Computed values

## Ag$_2$In$_2$SiS$_6$ (space group Cc), point defect $\mathrm{Sb_{Si}}$, 1 in every 4 substituted
r2SCAN+D3(BJ)-ATM results
remark: doubtful: it includes the strain energy of another functional's geometry
substitutional energy: 3.3 eV

## MnAu2Ag (space group I-4m2), Ni substituting for Ag, 1 in 9
DFT (PBEsol) results
substitutional energy: 0.0 eV

## In$_4$AlN$_2$As$_3$ (space group Cm), point defect $\mathrm{Sn_{In}}$ (next to 4 As), 1 in every 12 substituted
PET-OMAD-S (machine-learned potential) results
substitutional energy: 0.0 eV

## InAsS$_3$ (space group Pnma), point defect $\mathrm{Bi_{As}}$, 1 in every 8 substituted
DFT-LDA results
remark: doubtful: it includes the strain energy of another functional's geometry
substitutional energy: -0.8 eV

## In$_2$AlP$_3$ (space group Pm), point defect $\mathrm{Zn_{Al}}$ (site 2 of 2), 1 in every 4 substituted
vdW-DF-C09 results
remark: doubtful: it includes the strain energy of another functional's geometry
substitutional energy: 1.4 eV

## CaV$_3$Sb$_4$ (space group Fmmm), point defect $\mathrm{Nb_{V}}$ (site 1 of 2), 1 in every 12 substituted
PET-OMAD-S (machine-learned potential) results
substitutional energy: -0.1 eV

## Ag$_2$GeS$_3$ (space group Cmc2$_1$), point defect $\mathrm{Bi_{Ge}}$, 1 in every 6 substituted
HSE06 hybrid DFT results
remark: doubtful: it includes the strain energy of another functional's geometry
substitutional energy: 1.8 eV

## Y$_4$CuSn$_8$ (space group Pmm2), point defect $\mathrm{La_{Y}}$ (site 2 of 4), 1 in every 8 substituted
HSE06 hybrid DFT results
substitutional energy: -0.1 eV

## Hf$_3$InN (space group Cmcm), point defect $\mathrm{Si_{In}}$, 1 in every 6 substituted
PET-OMAD-S (machine-learned potential) results
substitutional energy: -1.0 eV

## Cu3Au-type PtCu$_3$, vanadium substituting for platinum, 1 in every 8 substituted
N12 results
substitutional energy: 1.8 eV

## Ca$_5$VO$_6$ (space group C2/m), point defect $\mathrm{S_{O}}$ (site 1 of 2), 1 in every 24 substituted
r2SCAN meta-GGA results
remark: not the ground state
substitutional energy: 3.3 eV

## Zn$_2$SnSe$_4$ (space group I-42m), point defect $\mathrm{Ti_{Sn}}$, 1 in every 5 substituted
r2SCAN+D3(BJ)-ATM results
remark: doubtful: it includes the strain energy of another functional's geometry
substitutional energy: -1.7 eV

## Sn$_2$GeSi$_2$ (space group P-1), point defect $\mathrm{Bi_{Sn}}$ (next to 1 Ge, 2 Si and 1 Sn), 1 in every 12 substituted
HSE06 hybrid DFT results
remark: doubtful: it includes the strain energy of another functional's geometry
substitutional energy: 1.1 eV

## tetragonal SrCuO$_2$, point defect $\mathrm{Ge_{Cu}}$, 1 in every 8 substituted
DFT-LDA results
remark: doubtful: it includes the strain energy of another functional's geometry
substitutional energy: -1.5 eV

## K$_2$BaTa$_3$O$_9$ (space group P-3m1), point defect $\mathrm{Zr_{Ta}}$ (site 2 of 2), 1 in every 6 substituted
PET-OMAD-S (machine-learned potential) results
substitutional energy: -1.9 eV

## Mg$_2$Rh (space group P-62m), point defect $\mathrm{In_{Mg}}$ (12-fold site), 1 in every 18 substituted
BEEF-vdW results
remark: doubtful: it includes the strain energy of another functional's geometry
substitutional energy: 0.1 eV

## L12 Pt$_3$Sn (space group Pm-3m), point defect $\mathrm{Ca_{Sn}}$, 1 in every 8 substituted
rev-vdW-DF2 results
remark: doubtful: it includes the strain energy of another functional's geometry
substitutional energy: -1.1 eV

## Ca4IrO6 (space group R-3c), Cd substituting for Ir, 1 in 4
r2SCAN meta-GGA results
substitutional energy: 0.7 eV

## rock-salt SnTe (space group Fm-3m), N substituting for Te, 1 in 16
r2SCAN+SOC results
remark: doubtful: it includes the strain energy of another functional's geometry
substitutional energy: 2.1 eV

## AlB2-type ZrB2 (space group P6/mmm), Ga substituting for B, 1 in 16
DFT (PBEsol) results
substitutional energy: 2.7 eV

## Pd$_6$SnTe$_2$ (space group P31m), point defect $\mathrm{Cl_{Te}}$, 1 in every 12 substituted
MACE-MPA-0 (machine-learned potential) results
substitutional energy: 0.8 eV

## TiNbSi (space group P31m), Mg substituting for Ti, 1 in 9
r2SCAN+SOC results
remark: doubtful: it includes the strain energy of another functional's geometry
substitutional energy: 0.9 eV

## Hf$_3$NbAl$_2$C$_2$ (space group P3m1), point defect $\mathrm{Pb_{Al}}$ (next to 6 Al, 3 Hf and 3 Nb), 1 in every 8 substituted
MS-B86bl results
remark: doubtful: it includes the strain energy of another functional's geometry
substitutional energy: 0.3 eV

## Hf3Zr4TiN8 (space group R-3m), Se substituting for N (next to 3 Hf and 3 Zr), 1 in 16
r2SCAN+SOC results
remark: doubtful: it includes the strain energy of another functional's geometry
substitutional energy: 5.1 eV

## niobium(II) oxide (space group Pm-3m), point defect $\mathrm{As_{Nb}}$, 1 in every 12 substituted
r2SCAN meta-GGA results
substitutional energy: 2.8 eV

## TaIrSi (space group Pnma), vanadium substituting for tantalum, 1 in every 8 substituted
TM results
remark: doubtful: it includes the strain energy of another functional's geometry
substitutional energy: 0.6 eV

## Ta2CS2, Nb substituting for Ta in a sheet, 1 in 14
HSE06 hybrid DFT results
substitutional energy: 0.0 eV

## Rh$_2$Al$_5$ (space group P6$_3$/mmc), point defect $\mathrm{Si_{Al}}$ (next to 8 Al and 4 Rh), 1 in every 20 substituted
r2SCAN+D3(BJ)-ATM+SOC results
remark: doubtful: it includes the strain energy of another functional's geometry
substitutional energy: 0.8 eV

## GaAlNP (space group P-4m2), Sn substituting for Al, 1 in 8
r2SCAN meta-GGA results
substitutional energy: 2.5 eV

## CsInBr$_3$ (space group R-3), point defect $\mathrm{Cd_{In}}$ (site 1 of 2), 1 in every 6 substituted
HSE06 hybrid DFT results
remark: doubtful: it includes the strain energy of another functional's geometry
substitutional energy: 0.5 eV

## D019 MoIr$_3$, point defect $\mathrm{Pt_{Ir}}$, 1 in every 18 substituted
r2SCAN+SOC results
remark: doubtful: it includes the strain energy of another functional's geometry
substitutional energy: 0.4 eV

## Bi$_2$Te (space group P-3m1), point defect $\mathrm{Mn_{Bi}}$ (site 2 of 3), 1 in every 24 substituted
r2SCAN+D3(BJ) results
remark: doubtful
substitutional energy: -0.7 eV